DFT results

Mn1 Sb4 (space group C2/m); PBEsol; mean distance d$_{avg}$ of the 4 nearest atoms from the Sb site 2.792 Å
SbAl5PAs5 (space group Cm); r2SCAN; mean distance d$_{avg}$ of the 4 nearest atoms from the Sb site 2.765 Å
Al3 Ga3 N5 Sb1 (space group Cm); PBEsol; mean distance d$_{avg}$ of the 4 nearest atoms from the Sb site 2.500 Å
Li1 O2 Sb1 (space group C2/c); PBEsol; mean distance d$_{avg}$ of the 4 nearest atoms from the Sb site 2.338 Å
B3 N4 Sb1 (space group Pm); rev-vdW-DF2; mean distance d$_{avg}$ of the 4 nearest atoms from the Sb site 2.320 Å
SbO2Br (space group P4/mmm); PBE (remark: doubtful); mean distance d$_{avg}$ of the 4 nearest atoms from the Sb site 1.941 Å
Al5InGa2Sb2As6 (space group Pm); PBEsol; mean distance d$_{avg}$ of the 4 nearest atoms from the Sb site 2.650 Å
Al1 Ga1 In2 Sb4 (space group Cm); r2SCAN; mean distance d$_{avg}$ of the 4 nearest atoms from the Sb site 2.753 Å
Al3 As3 Ga2 Sb2 (space group Cm); PBEsol; mean distance d$_{avg}$ of the 4 nearest atoms from the Sb site 2.630 Å
Al1 Ga2 Sb3 (space group Cm); PBEsol; mean distance d$_{avg}$ of the 4 nearest atoms from the Sb site 2.655 Å
Ga3Al3Sb2N4 (space group Cm); PBEsol; mean distance d$_{avg}$ of the 4 nearest atoms from the Sb site 2.652 Å
Ga3AlSbAs3 (space group Cm); PBE; mean distance d$_{avg}$ of the 4 nearest atoms from the Sb site 2.640 Å
Sb$_{2}$O$_{3}$ (antimony trioxide) (space group Fdd2), in the unit cell of Au$_{2}$O$_{3}$; PBE; mean distance d$_{avg}$ of the 4 nearest atoms from the Sb site 2.173 Å
InGaAl2Sb4 (space group Pm); PBE; mean distance d$_{avg}$ of the 4 nearest atoms from the Sb site 2.741 Å
Mn1 S3 Sb1 (space group C2/m); rev-vdW-DF2; mean distance d$_{avg}$ of the 4 nearest atoms from the Sb site 2.720 Å
Ni1 S3 Sb1 (space group C2/m); rev-vdW-DF2; mean distance d$_{avg}$ of the 4 nearest atoms from the Sb site 2.686 Å
In2GaSbAs2 (space group Cm); PBEsol; mean distance d$_{avg}$ of the 4 nearest atoms from the Sb site 2.751 Å
As3 Ga2 In4 Sb3 (space group Cm); PBEsol; mean distance d$_{avg}$ of the 4 nearest atoms from the Sb site 2.736 Å